Computed values

compound; case; theory; remark; shortest bond from adsorbate O to surface Cu [Å]; shortest bond from adsorbate C to surface Cu [Å]; largest Δr(Mo–C) upon adsorption [Å]; largest Δr(C–O) upon adsorption [Å]
Mo(CO)6(ads) on clean Cu(100); molecular adsorption, coverage 0.99 nm⁻²; r2SCAN+rVV10; at best metastable, as a reacted form is lower in r2SCAN+rVV10; 2.25; 1.99; 0.212; 0.088